First-principles data

Q: What does r²SCAN give for a defect pair of arsenic on the boron site and a hydrogen interstitial in cubic BAs (charge 0, C3v symmetry, local vibrational mode: the highest of 2, mainly a stretch of As-H)?
A: The deuterium isotopic shift Δν in the harmonic approximation (D substituted for the defect H) is -540.2 cm^-1 and the harmonic H/D frequency ratio with the defect's H replaced by D is 1.408.

Task: estimate the HSE06 ΔSCF on r²SCAN+rVV10 geometries result for a surface Hf atom (bonded to 5 O, and to Cl of the adsorbate; 1.7 Å below the adsorbate-free surface's top heavy atom) beside reacted HCl (split into Cl (on Hf) and H (on O)) on clean amorphous HfO2 (surface coverage 0.84 nm⁻²) (remark: its lab check passed, but had no case like this; one small patch, and a learned potential made the glass; its calibration, in a metal, may not carry over; other products may be lower; less sure for a transition metal in a compound).
Answer: EB(Hf 4f7/2) (adsorbate-free surface E_vac = 0, calibrated to one experimental line) 22.09 eV

Task: estimate the r²SCAN result for cubic CdTe (space group F-43m) (under uniaxial tension along [210], all other stress components relaxed) (remark: on a coarse k-mesh that may miss the band edges).
Answer: Eg at the highest stress reached with r2SCAN 0.71 eV

Q: What does PBEsol on r²SCAN geometries give for indium diffusing by the vacancy mechanism in cubic HfN (space group Fm-3m) (substituting for N, as a complex with a vacant N site) (remark: the same calculation in r2SCAN missed its lab check)?
A: The Ea for diffusion at constant cv is 3.00 eV.

Q: What does r²SCAN give for a Zn atom (bonded to 4 O; 3.02 Å from the defect) at an O vacancy with one H 2.1 Å away (charge -1; as H on metal; the missing O was bonded to 2 Ga and 1 Zn; the metals nearest to the vacant site are Ga at 1.4 Å, Ga at 1.4 Å, Zn at 1.9 Å, Ga at 3.8 Å and In at 3.8 Å) in amorphous InGaZnO4 of low density (5.24 g/cm³) (remark: such values missed their lab check; a learned potential made the glass; metals trap two of the electrons, and in HSE06 such forms are almost never as stable as charge +1; the sign means little, as η is near 1)?
A: The C_Q (e²qQ/h) of ⁶⁷Zn is 24.0 MHz and the asymmetry parameter of the nuclear quadrupole interaction is 0.91.

Q: What does r²SCAN give for a defect pair of substitutional gallium on the magnesium site and substitutional gallium on the magnesium site in cubic MgO (space group Fm-3m) (q = 0) (remark: such values missed their lab check)?
A: The initial-state EB(defective) − EB(pristine) for O 1s, averaged over 2 atoms 1.6 Å from the defect center is 0.11 eV, the initial-state EB(defective) − EB(pristine) for O 1s, averaged over 2 atoms 2.6 Å from the defect center is 0.64 eV, the initial-state EB(defective) − EB(pristine) for O 1s, averaged over 2 atoms 2.7 Å from the defect center is -0.40 eV, the initial-state EB(defective) − EB(pristine) for O 1s, averaged over 2 atoms 3.4 Å from the defect center is 0.47 eV and the initial-state EB(defective) − EB(pristine) for O 1s, averaged over 2 atoms 3.5 Å from the defect center is -0.26 eV.

Q: What does LAK on r²SCAN geometries give for heavily doped InP (F-43m) with 1.56% substitution of In by Hg ([Hg] = 3.1×10²⁰ cm⁻³) (periodic doping, neutral charge state, lattice vectors held at pristine r2SCAN+rVV10 values, SOC off) (remark: the same calculation in HSE06 missed its lab check)?
A: The Burstein–Moss shift of the undoped host at the same hole concentration in the rigid-band approximation is 0.209 eV, the rigid-band optical mass of the undoped host at the same hole density is 0.537 m_0 and the unscreened free-carrier plasma energy from rigid emptying of the undoped host's valence bands to the same hole concentration is 0.887 eV.

Q: What does r²SCAN on HSE06 geometries give for a defect pair of substitutional hafnium on the aluminum site and substitutional nitrogen on the oxygen site in α-Al2O3 (charge +1, spin 1/2, about C1 symmetry, nucleus: Al with 5 O at 1.86 to 2.00 Å and 1 N at 1.91 Å, 1.91 Å from the atom with the most spin) (remark: the isotropic part lacks core polarization)?
A: The a_iso(²⁷Al) is -21.3 MHz and the ²⁷Al anisotropic hyperfine constant b (A∥ = a + 2b) is 1.03 MHz.

Task: estimate the harmonic transition-state theory on rev-vdW-DF2 result for the elementary step COOH* + * → CO2* + H* on Ir(100) (remark: this method missed its lab check on barriers).
Answer: log10 kf(200 °C) in s⁻¹ 3.5, log10 kf(300 °C) in s⁻¹ 5.1, log10 kf(400 °C) in s⁻¹ 6.3 and log10 kb (s⁻¹ per site, unit coverages) at 300 °C 6.3

Task: estimate the rev-vdW-DF2 on r²SCAN+rVV10 geometries result for one H2O molecule in glassy Si4O5N2 (at one cell's bottleneck, in a ring of 7 Si, 3 N and 4 O atoms, centred 2.07 Å from the nearest atom of the undisturbed glass, closest contact H to O 1.73 Å) (remark: not checked against measurements; a learned potential made the glass; for the intact gas, which may also react with the glass; a lower path may be missing).
Answer: bottleneck energy of the easiest permeation path through the glass, relative to the permeant in vacuum 1.00 eV and energy barrier for diffusion along the easiest path through the glass (highest point minus lowest-energy site) 1.56 eV

Task: estimate the r²SCAN result for molybdenum diffusing by the vacancy mechanism in cubic NiSi2 (space group Fm-3m) (substituting for Ni, as a complex with a vacant Ni site).
Answer: QTAIM charge of Mo in the ground-state configuration -0.25 e, m_Mo, lowest-energy state 0 μB, ground-state relaxation volume 2.0 Å³ and shortest Mo-Si distance in the lowest-energy state 2.42 Å

Q: What does HSE06-D3(BJ)//r²SCAN+rVV10 give for a neutral Se atom on P's site in H-covered InP(001)-2×2 (one H on each dimer, 1.39 nm² cell) (remark: r2SCAN+rVV10 missed its lab check; the dopant has lost some of that site's bonds)?
A: The segregation energy from the ninth atomic layer to the top atomic layer (a threefold site next to one anion) (negative if favourable) is -0.70 eV.